crystal	space group	theory	remark	ΔH_f [eV/atom]
LaAu₄Al₃	P4/mmm, no. 123	PET-OMAD-S (machine-learned potential)	-	-0.55
Ag₂AlInS₂Te₂	C2, no. 5	hybrid DFT (HSE06)	-	-0.55
Rb₆Bi₂SC₄O₁₆	Fd3̄, no. 203	MACE-MPA-0 (machine-learned potential)	-	-1.69
Ge₂Cd₂S₃Te	Cm, no. 8	GAM	doubtful: it includes the strain energy of another functional's geometry	-0.10
TaMo₂Se₂Te₄	P3m1, no. 156	DFT (r2SCAN)	doubtful: it includes the strain energy of another functional's geometry	-0.50
MnPt₄Ni₃	I4/mmm, no. 139	DFT (r2SCAN)	doubtful	-0.30
VCo3Pd2	C2/m	DFT (r2SCAN)	doubtful: it includes the strain energy of another functional's geometry	-0.01
HfZrVTe₆	Cm, no. 8	hybrid DFT (HSE06)	doubtful: it includes the strain energy of another functional's geometry	-0.87
C₂MgN₂Se₂	P2₁/c, no. 14	DFT (r2SCAN)	doubtful: it includes the strain energy of another functional's geometry	-0.12
Zr₂Rh	I4/mmm, no. 139	optB86b-vdW	doubtful: it includes the strain energy of another functional's geometry	-0.58
Mg₂Cd₃SeTe₄	I4mm, no. 107	r²SCAN-L	doubtful: it includes the strain energy of another functional's geometry	-0.63
BaNbSbO₆	P312, no. 149	WC	doubtful: it includes the strain energy of another functional's geometry	-2.35